DFT results

With RPBE on r²SCAN geometries, we obtain for Al at the N position in ditantalum nitride in #162 (most stable of the symmetry-inequivalent sites) (remark: not checked against measurements) a dissolution energy of Al with bulk Al and N2 as reference states of 6.47 eV. Calculations on one Kr atom in amorphous silicon oxycarbide with 9% C and no H (modelled as Si42C10O64) (at one cell's lowest site, centred 3.48 Å from the nearest atom of the undisturbed glass, closest contact Kr to O 3.49 Å) with rev-vdW-DF2 on r²SCAN+rVV10 geometries (remark: not checked against measurements; the glass is a bond-switching model) yield an energy of solution from the gas phase (negative if energetically favourable) of -0.35 eV. Calculations on a defect pair of N at the O position and Sn at the Si position in α-quartz silicon dioxide (defect charge of -1) with r2SCAN meta-GGA yield a Si Bader charge (one atom, 3.4 Å from the defect center) of 3.22 e, a q_Bader(O) averaged over 2 atoms 3.4 Å from the defect center of -1.62 e, a Si Bader charge (one atom, 3.5 Å from the defect center) of 3.23 e, an O Bader charge (one atom, 3.7 Å from the defect center) of -1.62 e, a Si Bader charge (one atom, 3.9 Å from the defect center) of 3.22 e and a Si Bader charge (one atom, 4.0 Å from the defect center) of 3.22 e. Calculations on one Mn atom on suspended single-layer 1H-TaS2 with two vertically aligned S vacancies, one per face with r²SCAN+rVV10 on rev-vdW-DF2 geometries (remark: not checked against measurements; assumes that the spin changes freely; noisy, as this method makes the sheet falsely magnetic) yield an activation energy for penetration of the sheet from the site where it lands of 2.40 eV. With r²SCAN+rVV10, we obtain for aniline adsorbed on W(110), with half a layer of O in threefold hollows (2×1) (1.13 nm² cell) a change in surface dipole moment per simulation cell upon adsorption (positive when its positive end faces outward) of 0.58 e Å, a work function change upon adsorption of -0.94 eV, a ΔE_ZPE of adsorption of 0.08 eV and an entropy change on adsorption (harmonic approximation, 250 °C, 1 bar) of -188 J/(mol K). Calculations on Ge migration by the vacancy mechanism in RuAl in Pm-3m (on Al's site, paired with a vacancy of Al) with optB86b-vdW on r²SCAN geometries (remark: the same calculation in r2SCAN missed its lab check; a structure wasn't relaxed in its final electronic state; an upper bound; the vacancy wasn't relaxed in its final electronic state) yield an activation energy for diffusion with a frozen-in vacancy concentration of 2.88 eV. With r²SCAN+rVV10, we obtain for the reaction O-H* + MoCl5 → O-MoCl4* + HCl at a full inhibitor layer of ethanethiol (bound by EtSH + OH* → C2H5S* + H2O; 4.5 per nm²) on amorphous Al2O3 with 7.2 OH per 100 Å² of surface (slab cell with a surface area of 1.11 nm²) (remark: an unconfirmed saddle; one patch of a glass that a learned potential made; the slab has a lower form) a Bader charge on the reacting O atom in the transition state of -1.23 e, a Bader charge on the reacting H atom in the transition state of 0.51 e, a Bader charge on the reacting Mo atom in the transition state of 2.09 e and a Bader charge on the reacting Cl atom in the transition state of -0.54 e. Calculations on H3PO4-assisted hydrolysis of the Si–N bond in the SiCN cluster model Si(CH2SiH3)(OH)2-NHSiH3 in aqueous solution (with 3 extra explicit water molecules and 1 M etchant, via an associative route) with B3LYP-D4/C-PCM (remark: this method missed its lab check; ωB97M-V's Si-N barriers are far below those from measured etch rates) yield a Gibbs free energy rise ΔG (25 °C, between the two barrier-defining points of ωB97M-V) of 42.9 kJ mol⁻¹.